| Crystal | Case | Functional | Remark | Result |
|---|---|---|---|---|
| hydroxylated monoclinic ZrO2(-111) surface (4.5 bridging OH/nm²) | surface Zr atom (bonded to 6 O; 1.3 Å below the adsorbate-free surface's top heavy atom) beside the adsorbed product of the step O-H* + (O)2Zr(C5H5)(NMe2)* → (O)3Zr(C5H5)* + HNMe2 (earlier: ZrCp(NMe2)3 binds at O-H and loses NMe2 as HNMe2, then the grafted group loses NMe2 as HNMe2 to another O-H), coverage 0.75 per nm² | PBEsol ΔSCF on r²SCAN+rVV10 geometries | its lab check passed, but had no case like this; the product may have lower forms; less sure for a transition metal in a compound | core-level Zr 3d5/2 binding-energy shift (relative to the substrate's own line) -0.06 eV |
| TMS-functionalized α-cristobalite SiO2(101) with 2.4 O-TMS and 2.4 OH per nm² | Zr atom (in a molecule with no bond to the surface; bonded to 4 N) of intact adsorbed Zr(NEtMe)4, coverage 0.61 per nm² | HSE06 ΔSCF on r²SCAN+rVV10 geometries | not checked against measurements; one of several forms of this termination; less sure for a transition metal in a compound | core-level Zr 3d5/2 binding-energy shift (relative to Zr bonded to 4 N in gaseous Zr(NEtMe)4) -0.61 eV |